Calculated properties

Si8GeCSn6 [Cm], +1.6% uniaxial strain along [001]
functional: GGA-PBE
maximum first-shell C–neighbour separation r_max: 2.353 angstrom
average transverse strain: -0.535 %

Si₄GeCSn₂ [Cm], ε_biax = -0.75% in the (001) plane
functional: r²SCAN
maximum first-shell C–neighbour separation r_max: 1.957 angstrom
out-of-plane strain normal to (001): 0.545 %

SnSi₂CGe₂ [Imm2]
functional: DFT-LDA
maximum first-shell C–neighbour separation r_max: 1.875 angstrom

PbC₂O₄ [P-1]
functional: rev-vdW-DF2
maximum first-shell C–neighbour separation r_max: 1.276 angstrom